Task: estimate the HSE result for O vacancy in amorphous HfO2 stack with W(110) electrodes (d = 1.3 Å from the electrode's outermost plane, interface 2, 1 Hf + 3 W coordination, 8.8×10¹³ cm^-2) (remark: one site in one model).
Answer: number of Bader electrons that the electrode gains from the defect 1.07

Task: estimate the DD-r²SCAN result for Ta(Hf) in monoclinic HfO2 (space group P21/c) (net magnetization 1 μB (q = 0), 2 μB (q = -1)) (remark: such values missed their lab check).
Answer: vertical emission energy if radiative (electron capture at charge 0) 0.16 eV and vertical photoionization energy (electron release from charge -1) 1.89 eV

Task: estimate the r²SCAN molecular dynamics result for the recoil ejection of F from the surface of Si(111), with one F on each top Si atom (kick along the outward normal to the F atom, which has 1 F-Si bond to the surface and is outermost, 1.15 nm² cell at 0 K) (remark: this method missed its lab check on differences between elements' cohesive energies).
Answer: threshold recoil energy 6.66 eV and ratio of the threshold recoil energy to the frozen-atom removal energy 1.16

Task: estimate the HSE result for As on O's site in beta-Ga2O3 (space group C2/m) (on the O site with 3 Ga neighbours at a mean 1.91 Å, net spin 1 μB at charge 0 and 0 μB at charge -1) (remark: one charge is never the lowest (negative U); the host also self-traps holes; such barriers missed their lab check, and real ones can be far lower).
Answer: Marcus capture barrier (hole capture at charge -1) 0.80 eV

Q: What does r²SCAN give for interstitial F next to interstitial O in 4H-SiC (space group P63mc) (4H polytype, charge -1, on the C site with 4 Si at 1.88 to 1.90 Å, atom: O with 1 C at 1.43 Å and 2 Si at 1.63 to 1.91 Å, part of the defect)?
A: The Bader charge of O (ground state) is -1.44 e.

Q: What does r²SCAN give for a Zn atom (bonded to 3 O and 1 H; to 4 O without the defect; 1.71 Å from the defect) at an O vacancy holding one H (charge +1; as H on metal; the missing O was bonded to 1 Ga and 3 Zn; nearest metals Zn at 1.8 Å, Zn at 1.9 Å, Zn at 2.6 Å, Ga at 3.0 Å and In at 3.4 Å) in amorphous InGaZnO4 (remark: not checked against measurements; a learned potential made the glass; without the cell's charged background, about 0.2 eV higher per unit of positive charge; with the core hole its sign may differ)?
A: The initial-state Zn 1s binding-energy shift (relative to its element's mean in the defect-free film) is 0.83 eV and the initial-state Zn 1s binding-energy shift (relative to the same atom without the defect) is 0.68 eV.

Task: estimate the GGA-PBEsol result for orthorhombic LuPd2Si (space group Pnma) (DFT structure at the r2SCAN level, a axis longest and c shortest).
Answer: ballistic conductance per area (across the (001) plane) 0.205 ×10¹⁵ S/m², ballistic conductance per area (across the (100) plane) 0.230 ×10¹⁵ S/m², ballistic conductance per area (across the (010) plane) 0.355 ×10¹⁵ S/m², ballistic conductance per area (across the (110) plane) 0.291 ×10¹⁵ S/m², ballistic conductance per area (across the (101) plane) 0.221 ×10¹⁵ S/m² and ballistic conductance per area (across the (011) plane) 0.262 ×10¹⁵ S/m²

Task: estimate the HSE06 + Boltzmann transport with a constant mean free path result for tetragonal ZrNi2Si2 (space group I4/mmm) (structure optimized with r2SCAN) (remark: the same calculation in r2SCAN missed its lab check).
Answer: ordinary weak-field Hall coefficient at 295 K (negative if electron-like) (field along a) 1.07 ×10⁻¹⁰ m³/C, ordinary weak-field Hall coefficient at 295 K (negative if electron-like) (field along c) 0.006 ×10⁻¹⁰ m³/C and ordinary weak-field Hall coefficient at 295 K (negative if electron-like) (averaged over directions) 0.713 ×10⁻¹⁰ m³/C

Q: What does rev-vdW-DF2 give for Ir(CH2CHCH2)2(CH2CHCH) adsorbed on Si-terminated IrSi(011) (axes b < a < c)?
A: The net Bader charge on the adsorbate is -2.31 e, the work function change on adsorption (one adsorbate per 1.57 nm²) is -0.75 eV and the highest harmonic wavenumber of the adsorbate is 3105 cm-1.

Task: estimate the r²SCAN+rVV10 result for the TiN/Al0.67Sc0.33N/TiN stack in short circuit ((0001)-oriented wurtzite film, Ti-terminated (111) electrodes) (6-cation-layer film, minority cations ordered in zigzag chains, NaCl-type TiN electrodes strained to the film's lattice, monodomain, sharp interfaces) (remark: not checked against measurements; the electrode is strained by up to 5.6%; the film is so thin that its interfaces distort its middle).
Answer: out-of-plane polarization in the film's middle as a share of the bulk's 106 %

Task: estimate the r²SCAN-D4//ωB97X-D3(BJ) result for the gas-phase dissociation Co(SiH3)(CO)2 → Co(SiH3)(CO) + CO (remark: not checked against measurements; a ground state's spin is unsure).
Answer: bond dissociation energy at 0 K 1.32 eV

Q: What does optB86b-vdW give for a stack of α-In2Se3-type Ga2Se3 (fourfold side down), α-In2Se3-type Ga2Se3 (fourfold side down) and α-In2Se3-type Ga2Se3 (fourfold side up) (bottom to top) in AbBcA BcCaB CbAaC stacking (anion positions in capital letters, lowest atomic plane first) (remark: not checked against measurements)?
A: The lattice constant (fixed at the lone layer's) is 3.800 Å.